Calculated properties

We ran PBE0@PBE on tetragonal zirconium oxide and found that its calculated smallest direct gap is 6.915 eV. Measurements on ZrO2 (tetragonal, P42/nmc) find a smallest direct gap of 5.87 eV (film, nanostructure, 5 nm layers in Al2O3 nanolaminate, Al2O3 absorption subtracted, optical transmission and reflection).
We ran PBE on a (110)-oriented film of AlP (aluminium phosphide) (around 10 Å in thickness) and found that its calculated smallest direct gap is 1.288 eV.